First-principles data

Q: What does DD-r2SCAN give for interstitial Fe in sapphire (Al2O3) (total spin moment of 0 μB in the +2 charge state and 1 μB in the +1 charge state, with a metastable structure in the +1 charge state) (remark: the spin is unsure; a lower electronic state was found; such values missed their lab check)?
A: The relaxation energy (charge +2, from the geometry of charge +1) is 1.73 eV, the Huang Rhys factor (charge +2, from the geometry of charge +1) is 20, the effective phonon energy (charge +2, along the +2/+1 configuration coordinate) is 80 meV, the relaxation energy (charge +1, from the geometry of charge +2) is 1.77 eV, the Huang Rhys factor (charge +1, from the geometry of charge +2) is 21 and the effective phonon energy (charge +1, along the +2/+1 configuration coordinate) is 79 meV.

Q: What does DD-r2SCAN give for a Zr–vacancy defect pair (Zr_Si–V_O) in alpha-quartz SiO2 (total magnetic moment 0 μB for q = 0 and 1 μB for q = -1) (remark: such values missed their lab check)?
A: The relaxation energy (charge 0, from the geometry of charge -1) is 1.14 eV, the Huang Rhys factor (charge 0, from the geometry of charge -1) is 26, the effective phonon energy (charge 0, along the 0/-1 configuration coordinate) is 35 meV, the relaxation energy (charge -1, from the geometry of charge 0) is 1.11 eV, the Huang Rhys factor (charge -1, from the geometry of charge 0) is 25 and the effective phonon energy (charge -1, along the 0/-1 configuration coordinate) is 35 meV.

Task: estimate the HISS result for a Sc–vacancy defect pair (Sc_Hf–V_O) in baddeleyite-type HfO2 (4-fold Hf-coordinated O site, mean distance 2.20 Å, total magnetic moment 0 μB for q = -1 and 1 μB for q = -2) (remark: the pair isn't bound at some charges; such values missed their lab check).
Answer: relaxation energy (charge -1, from the geometry of charge -2) 0.82 eV, Huang Rhys factor (charge -1, from the geometry of charge -2) 21, effective phonon energy (charge -1, along the -1/-2 configuration coordinate) 30 meV and effective phonon energy (charge -2, along the -1/-2 configuration coordinate) 29 meV

Q: What does DFT-HSE06 give for an Au–Ge defect pair (Au_Si–Ge_Si) in Si (total spin moment of 3 μB in the 0 charge state and 2 μB in the -1 charge state, with a metastable structure in the -1 charge state) (remark: the spin is unsure; the pair isn't bound at some charges; such values missed their lab check)?
A: The relaxation energy (charge 0, from the geometry of charge -1) is 0.16 eV, the Huang Rhys factor (charge 0, from the geometry of charge -1) is 11, the effective phonon energy (charge 0, along the 0/-1 configuration coordinate) is 15 meV, the relaxation energy (charge -1, from the geometry of charge 0) is 0.15 eV, the Huang Rhys factor (charge -1, from the geometry of charge 0) is 10 and the effective phonon energy (charge -1, along the 0/-1 configuration coordinate) is 14 meV.

Q: What does DFT-HSE06 give for a C-on-O substitution in MgO (total magnetic moment 2 μB for q = 0 and 1 μB for q = -1) (remark: such values missed their lab check)?
A: The relaxation energy (charge 0, from the geometry of charge -1) is 1.19 eV, the Huang Rhys factor (charge 0, from the geometry of charge -1) is 18, the effective phonon energy (charge 0, along the 0/-1 configuration coordinate) is 58 meV, the relaxation energy (charge -1, from the geometry of charge 0) is 1.21 eV, the Huang Rhys factor (charge -1, from the geometry of charge 0) is 18 and the effective phonon energy (charge -1, along the 0/-1 configuration coordinate) is 59 meV.

Task: estimate the DFT-r2SCAN result for an Ir-on-Ga substitution in GaP (total magnetic moment 0 μB for q = +2 and 1 μB for q = +1) (remark: such values missed their lab check).
Answer: relaxation energy (charge +2, from the geometry of charge +1) 0.15 eV, Huang Rhys factor (charge +2, from the geometry of charge +1) 8.0, effective phonon energy (charge +2, along the +2/+1 configuration coordinate) 17 meV, relaxation energy (charge +1, from the geometry of charge +2) 0.16 eV, Huang Rhys factor (charge +1, from the geometry of charge +2) 8.3 and effective phonon energy (charge +1, along the +2/+1 configuration coordinate) 18 meV

Task: estimate the DFT-r2SCAN result for a W–H defect pair (W_Hf–H_i) in HfZrO4 (Pc) (total spin moment of 2 μB in the -1 charge state and 1 μB in the -2 charge state, with a metastable structure in the -2 charge state) (remark: such values missed their lab check).
Answer: relaxation energy (charge -1, from the geometry of charge -2) 1.14 eV, Huang Rhys factor (charge -1, from the geometry of charge -2) 52, effective phonon energy (charge -1, along the -1/-2 configuration coordinate) 18 meV and effective phonon energy (charge -2, along the -1/-2 configuration coordinate) 19 meV

Q: What does DD-r2SCAN give for substitutional Ti in cubic diamond (C) (total magnetic moment 0 μB for q = 0 and 1 μB for q = -1) (remark: such values missed their lab check)?
A: The relaxation energy (charge 0, from the geometry of charge -1) is 0.10 eV, the Huang Rhys factor (charge 0, from the geometry of charge -1) is 2.7, the effective phonon energy (charge 0, along the 0/-1 configuration coordinate) is 36 meV, the relaxation energy (charge -1, from the geometry of charge 0) is 0.76 eV, the Huang Rhys factor (charge -1, from the geometry of charge 0) is 24 and the effective phonon energy (charge -1, along the 0/-1 configuration coordinate) is 32 meV.